Computed values

compound; space group; case; theory; result
BeHgSe2; I-42d; -; derived from AMSET without the carriers' screening of phonons (r2SCAN's bands fitted to HSE06's, with spin-orbit coupling), and from the phonons' Boltzmann equation (r2SCAN); peak n-type ZT at 900 K with the lattice thermal conductivity scaled from 300 K 0.507
Ag2CdS4Si; Pna2_1; -; DFT (r2SCAN); "ρ 4.50 g/cm³; formation energy with respect to competing phases -16 meV atom⁻¹; atomization energy per atom 3.49 eV atom⁻¹"
Al9CaFe3; C2/m; compare: mixture; RPBE; electronic band gap from the Hammer–Hansen–Nørskov (RPBE) functional 0.00 eV
OSeSrZn; P6_3mc; temperature: 600, carriers: holes, doping: 19; r2SCAN's bands with HSE06's correction to the gap (without spin-orbit coupling); calculated Eg of the input bands 3.26 eV